{"compound": "Mg₂Pb₂SnS₅", "space_group": "R3m", "system": "under 2 GPa", "method": "r²SCAN", "volume [Å³ per atom]": 22.0}
{"compound": "strontium carbonate (SrCO₃)", "space_group": "R3m", "method": "HSE", "theoretical band gap [eV]": 6.26}
{"compound": "dicopper antimonide (Cu₂Sb)", "space_group": "Fm-3m", "method": "GGA-PBEsol", "density of states within about 0.2 eV of the Fermi level [states/eV per atom]": 0.360, "mean Fermi velocity [10⁵ m/s]": 9.364}
{"compound": "Sb3GaAlN5", "space_group": "R3m", "method": "r²SCAN", "density [g/cm³]": 5.906, "mean distance to the nearest neighbour [Å]": 2.036, "lattice constant a [Å]": 3.220, "lattice constant c [Å]": 49.97, "mean distance from the Sb site to its 4 nearest neighbours [Å]": 2.303}
{"compound": "NaTiSe₂", "space_group": "I-4m2", "method": "DFT-LDA", "volume [Å³ per atom]": 22.6}
{"compound": "W₂IrRh", "space_group": "Pmm2", "method": "HSE", "bulk modulus [GPa]": 352}
{"compound": "Ca₂AuPd", "space_group": "Fm-3m", "method": "TPSS", "remark": "doubtful", "mean Fermi velocity [10⁵ m/s]": 7.073}
{"compound": "ordered Sn₀.₁Si₀.₉", "space_group": "R3m", "method": "PET-MAD-S 1.6 (machine-learned potential)", "lowest optical phonon at the zone centre (negative if imaginary) [cm⁻¹]": 56.42, "mean lattice thermal conductivity at 300 K [W/(m K)]": 50.97, "lattice thermal conductivity across the c axis at 300 K [W/(m K)]": 67.38, "lattice thermal conductivity along the c axis at 300 K [W/(m K)]": 18.14, "mean lattice thermal conductivity at 300 K with a single isotope of each element [W/(m K)]": 55.51}